Calculated properties

decomposition of adsorbed W(C2H4)F5 to adsorbed WF5 and adsorbed C2H4 on the W(110) surface / r2SCAN+rVV10//rev-vdW-DF2 (remark: this method puts whole depositions too far uphill; a bond is so stretched that an adsorbate may be little more than its pieces) / surface reaction energy ΔE, each adsorbate in its own cell: -1.22 eV
gas-phase dissociative electron attachment e⁻ + GaMe2(StBu) → GaMe(StBu)⁻ + CH3 / PBE0-D3(BJ)//ωB97X-D3(BJ) (remark: not checked against measurements) / thermochemical threshold Eth(0 K): 1.50 eV
gas-phase dissociative ionization e⁻ + In(dmae) → In⁺ + dmae + 2 e⁻, dmae: 2-dimethylaminoethoxo / ωB97M-V//ωB97X-D3(BJ) (remark: not checked against measurements) / thermochemical threshold Eth(0 K): 9.55 eV
initially bare a-InGaZnO4 with 6.0 HF adsorbed per nm², 1.16 nm² supercell / r2SCAN+rVV10 (remark: a rebuilt layer, which a real surface needn't reach; from a provisional projection; one patch of a glass that a learned potential made) / average ICOHP of the intact O–Zn back bonds before surface modification (lifted surface O bonded to 1 added H): -2.26 eV / average ICOHP of the intact O–Zn back bonds after modification for a lifted surface O atom bonded to 1 added H: -2.50 eV
conversion of adsorbed CH3CH(CH)NC(CH3)N and adsorbed oxygen into adsorbed CH3CH(C)NC(CH3)N and adsorbed OH on Co(0001) / r2SCAN+rVV10//rev-vdW-DF2 (remark: not checked against measurements) / surface reaction energy ΔE, each adsorbate in its own cell: 0.51 eV
antipolar o-Hf0.5Zr0.5O2 (Pbca) doped with 6.25 cat.% Gd and with F on 3.12% of the anion sites, fully relaxed Hf15Zr15Gd2O62F2 supercell, one special quasi-random structure / HSE06 on r2SCAN+rVV10 geometries (remark: not checked against measurements; 4f levels left out) / calculated bandgap energy (counting any defect levels): 5.7 eV
aminated monoclinic HfO2(001) (bridging NH2: 3.8 nm⁻², bridging OH: 3.8 nm⁻²), surface O atom (bonded to 2 Hf; accepting an H bond from O; 0.4 Å below the surface's top heavy atom; one of 4 alike) / r2SCAN on r2SCAN+rVV10 geometries (remark: the surface is metastable, as it has a lower form) / O Bader charge (ground state): -1.25 e / final-state Bader charge of O, including the core-hole charge: -0.76 e
reaction IrCp(CO)2* + O* → Ir(cyclo[CCHCHCHCH])(CO)2* + OH* on Ir(211) / harmonic transition-state theory on optB88-vdW//rev-vdW-DF2 (remark: the same calculation in rev-vdW-DF2 missed its lab check on barriers) / log10 of the reverse rate constant in s⁻¹ at 300 °C, per site at unit coverages: -9.4
polar orthorhombic (Pca21) ZrO2 with Y on 12.5% of the cation sites and Mo on 6.25% of the cation sites, stress-free, one quasi-random Zr26Y4Mo2O64 cell, uniform polarization reversal through the tetragonal structure / DFT-r2SCAN (remark: not checked against measurements; probably an upper bound) / switching barrier Eb: 12.3 meV per formula unit
the gas-phase dissociative ionization e⁻ + RhCl(CO)2 → RhCl(CO)⁺ + CO + 2 e⁻ / PBE0-D3(BJ)//ωB97X-D3(BJ) (remark: not checked against measurements) / thermochemical threshold Eth(0 K): 11.12 eV
Cl-covered Si(001)-2×1, strained by −3.0% in its plane, reaction GeH4(g) + Cl* → H* + GeH3Cl(g) (exchange with a surface group; the two bonds swap partners) at a surface Si atom, 2.22 nm² cell / ωB97M-V//r2SCAN+rVV10 with a CCSD(T) cluster correction (remark: not checked against measurements) / precursor-state adsorption energy before reaction (negative = bound): -0.16 eV / E_rxn (separated products vs. separated reactants): 0.21 eV / reaction energy to the adsorbed product state, referenced to the separated reactants, before desorption: 0.32 eV
Ruddlesden-Popper Sr3Ti2O7 with 1 La for Sr and 1 Al for Ti in 2 formula units, lowest arrangement found, stress-free, space group Pm, the ideal Ruddlesden-Popper cell's axes a ≤ b / DFT-PBEsol (remark: not checked against measurements; functionals disagree on whether it's polar; includes local shifts around the defects) / average a-axis polar displacement of titanium atoms: 0.002 Å / polar displacement parallel to b averaged over titanium sites: 0.002 Å / mean Ti polar displacement ⟨uc⟩: 0.005 Å